According to PBEsol+DMFT, orthorhombic FeW$_7$B$_4$ [Amm2] (far pair) has a largest persistent d-electron local moment in the paramagnet of 0.822 μ_B and a largest instantaneous d-shell moment m$_{inst}$ of 1.960 μ_B.
According to PBEsol+DMFT, Cu$_\text{Co}$ (site 1 of 2) in cubic MgCo [Fd-3m] (1 in 12) has a largest persistent d-electron local moment in the paramagnet of 0.518 μ_B and a largest instantaneous d-shell moment m$_{inst}$ of 1.466 μ_B.